We ran r²SCAN molecular dynamics on the recoil ejection of H from the surface of initially adsorbate-free Cu(111) slab with H added at an areal density of 1.5 nm⁻² (2.719 eV primary knock-on atom H in the topmost position, 3 H–Cu bonds to the slab, directed along the normal toward vacuum, 0.66 nm² cell, 0 K, one simulation) and found that its kinetic energy of the H along the normal (at 2.43 fs) is 2.20 eV, its kinetic energy of the H along the normal (at 5.37 fs) is 1.23 eV, its kinetic energy of the H along the normal (at 9.68 fs) is 0.47 eV and its kinetic energy of the H along the normal (at 15.17 fs) is 0.23 eV.

We ran r²SCAN molecular dynamics on the recoil ejection of H from the surface of (100)-oriented Si$_{0.5}$Ge$_{0.5}$ (2×1 reconstruction, starting termination of one H per dimer atom, subsequent HF uptake of 3.3 nm⁻²) (one trajectory with 3.356 eV imparted along the outward normal to H lying 1.79 Å below the uppermost atom and held to the surface by 1 H-Ge bond, 1.22 nm² surface cell at 0 K) and found that its kinetic energy of the H along the normal (at 2.25 fs) is 2.30 eV, its kinetic energy of the H along the normal (at 5.28 fs) is 0.97 eV, its kinetic energy of the H along the normal (at 9.82 fs) is 0.44 eV, its kinetic energy of the H along the normal (at 16.24 fs) is 0.22 eV and its kinetic energy of the H along the normal (at 24.46 fs) is 0.14 eV.

When the recoil ejection of H from the surface of silicon (100) (clean p(2×2) asymmetric-dimer starting surface, HCl uptake 3.4 nm⁻²) (one trajectory with 3.722 eV imparted along the outward normal to H lying 0.52 Å below the uppermost atom and held to the surface by 1 H-Si bond, 1.18 nm² surface cell at 0 K) is calculated with r²SCAN molecular dynamics, the kinetic energy of the H along the normal (at 2.13 fs) is 2.61 eV, the kinetic energy of the H along the normal (at 4.94 fs) is 1.17 eV, the kinetic energy of the H along the normal (at 9.17 fs) is 0.50 eV and the kinetic energy of the H along the normal (at 15.22 fs) is 0.24 eV.

When the recoil ejection of H from the surface of germanium (100) (clean p(2×2) asymmetric-dimer starting surface, HF uptake 0.8 nm⁻²) (one trajectory with 3.259 eV imparted along the outward normal to H lying 0.14 Å below the uppermost atom and held to the surface by 1 H-Ge bond, 1.28 nm² surface cell at 0 K) is calculated with r²SCAN molecular dynamics, the kinetic energy of the H along the normal (at 2.29 fs) is 2.23 eV, the kinetic energy of the H along the normal (at 5.35 fs) is 0.95 eV, the kinetic energy of the H along the normal (at 9.99 fs) is 0.44 eV and the kinetic energy of the H along the normal (at 16.61 fs) is 0.22 eV.

When the recoil ejection of H from the surface of initially adsorbate-free W(110) slab with H added at an areal density of 1.2 nm⁻² (3.276 eV primary knock-on atom H in the topmost position, 3 H–W bonds to the slab, directed along the normal toward vacuum, 0.85 nm² cell, 0 K, one simulation) is calculated with r²SCAN molecular dynamics, the kinetic energy of the H along the normal (at 2.21 fs) is 2.74 eV, the kinetic energy of the H along the normal (at 4.79 fs) is 1.70 eV, the kinetic energy of the H along the normal (at 8.27 fs) is 0.75 eV, the kinetic energy of the H along the normal (at 12.52 fs) is 0.37 eV and the kinetic energy of the H along the normal (at 19.65 fs) is 0.18 eV.